First-principles data

Compound  Space group  Case  Theory  Result
Mg3La3Cu3As5P  P31m, #157  -  vdW-DF2  electron band mass 0.53 m_0
Ga2PSb  P3m1  (11-20) surface, 8.1 Å film  DFT-LDA  EA 4.0 eV